DFT results

DFT-r2SCAN run on Cs₃Eu₄AgMo₈O₃₂ (C2, no. 5) finished: volume = 16.5 Å³ per atom
DFT-r2SCAN run on Rb₂₄Pb₇SbF₄₈ (P1, no. 1) finished: volume = 20.3 Å³ per atom
DFT-r2SCAN run on La₄RuAg (F-43m, no. 216) finished: volume = 29.1 Å³ per atom
r²SCAN+rVV10 run on In36ReTe18Se17 (P3m1) finished: volume = 31.8 Å³ per atom